Compound	Space group	Case	Method	Remark	Result
SrAs	Immm	(100) surface, 13.7 Å film	HSE06 hybrid DFT	-	ionization energy 3.05 eV
RuRh2Pt	I-4m2	-	r2SCAN meta-GGA	-	cell length a 3.816 Å; length of lattice vector c 7.703 Å; theoretical density 14.86 g/cc; ⟨d_NN⟩ 2.698 Å; minimum nearest-neighbour distance 2.698 Å
RuWPt4Al8	#12	-	OFR2	-	D(E) averaged from about 0.4 eV below to about 0.4 eV above E_F 0.476 states/eV per atom; mixing energy relative to RuPt2Al4 and WPt2Al4 in the R-3m structure 7.019 meV atom⁻¹
Ag2In(010)	#62	d_slab = 6.3 Å	HSE06 hybrid DFT	doubtful	D(E) averaged from about 0.2 eV below to about 0.2 eV above E_F 0.284 states/eV per atom
YSc2Ni3	-	(110) film, about 9 Å thick, with Ti for the outermost Sc	HSE06 hybrid DFT	-	D(E) averaged from about 0.2 eV below to about 0.2 eV above E_F 0.585 states/eV per atom
HfRuFeGa	F-43m	(110) surface, 4.3 Å film	HISS	-	net magnetization 0.67 μ_B/atom
Mn2AgAl3	#123	-	HSE06 hybrid DFT	-	D(E) averaged from about 0.2 eV below to about 0.2 eV above E_F 0.271 states/eV per atom; spin polarization near the Fermi level -23.62 %; highest spin magnetic moment among all atomic sites 3.558 μB
Sc2Hf2Co3	#166	Nb atom occupying a Sc lattice site, 1 in every 8 substituted	r2SCAN meta-GGA	-	energy of substitution 0.79 eV
ordered WSe0.5Te1.5	#26	two-dimensional crystal, layer count 3	HSE12s	-	calculated smallest valence-to-conduction band gap at the same k-point 0.931 eV
MnGaGe	#129	As atom occupying a Ge lattice site, 1 in every 8 substituted	DFT (PBEsol)	-	energy of substitution 0.10 eV
K2NaAu3C6	#12	-	PET-OMat-S (machine-learned potential)	-	E_form 0.13 eV atom⁻¹
SrY3Zn4	#123	neutral Sr-on-Y antisite (site 1 of 3), cell size N_atoms = 32	r2SCAN meta-GGA	-	average displacement of first-nearest-neighbor atoms away from the defect site 0.109 Å; displacement d_max of the most displaced host atom 0.109 Å
Hf2VGe2	#127	-	DFT (PBEsol)	-	second-order elastic constant C33 245.7 GPa; second-order elastic constant C44 128.0 GPa; max. Γ phonon freq. (computed cell) 290.5 cm-1; Poisson's ratio (Voigt–Reuss–Hill average) 0.241; v_L (polycrystal) 5.161 km s⁻¹; transverse sound velocity v_t of the polycrystalline aggregate 3.016 km s⁻¹
RbHS	#63	neutral Rb vacancy, 24 atoms per supercell, pure elements as reference	SevenNet-0+D3(BJ) (machine-learned potential)	-	formation energy E_f 2.62 eV
Ti2AgAl3	#166	neutral Ag vacancy, 24 atoms per supercell, pure elements as reference	HSE06 hybrid DFT	doubtful: it includes the strain energy of another functional's geometry	formation energy E_f 0.58 eV
Mn2CoAl	#216	Ag atom occupying a Mn lattice site (next to 4 Al and 4 Mn), 12.5% Ag-doped	r2SCAN+rVV10	-	total spin magnetic moment of the cell 30 μB; highest spin magnetic moment among all atomic sites 3.689 μB
Ba3Ag2Sn2	-	slab cut parallel to the (001) plane, thickness ≈ 8 Å, indices referred to the ordered cell, In substituted for the outermost Sn	HSE06 hybrid DFT	-	D(E) averaged from about 0.2 eV below to about 0.2 eV above E_F 0.876 states/eV per atom
V2GaC	R3m	-	mTASK	-	calculated electronic band gap 0.00 eV
PbPoMnO6	#149	neutral Pb self-interstitial, 27 atoms per supercell, pure elements as reference	DFT (PBEsol)	doubtful: the cell isn't fully relaxed	formation energy E_f -0.62 eV
Zr2TiAl3	P63/mmc	-	DFT (PBEsol)	-	bulk modulus B_0 115 GPa
inverse spinel NiFe2O4	Imma	Ga substituting for Ni, 1 in 4	DFT (PBEsol)	doubtful: the moment doesn't fit the electron count, so bands are partly filled on this k-mesh	D(E) averaged from about 0.4 eV below to about 0.4 eV above E_F 0.631 states/eV per atom; spin polarization near the Fermi level -75.99 %; total spin magnetic moment of the cell 20.79 μB; highest spin magnetic moment among all atomic sites 3.362 μB
Hf4AuZnN2(11-20)	#187	d_slab = 4.8 Å	r2SCAN+SOC	-	calculated electronic band gap 0.00 eV
AsP3	#8	two-dimensional crystal, layer count 2	HSE06+D3(BJ)	doubtful	electron affinity χ 4.47 eV
NbNiSn	#216	-	MACE-MPA-0 (machine-learned potential)	-	bulk modulus B_0 168 GPa